## amorphous InGaZnO4, Zn atom (bonded to 4 O at 1.96 to 2.06 Å), defect-free, quenched sample 6
LAK on r2SCAN geometries results
remark: such values missed their lab check; a learned potential made the glass
quadrupole coupling C_Q of ⁶⁷Zn: -14.9 MHz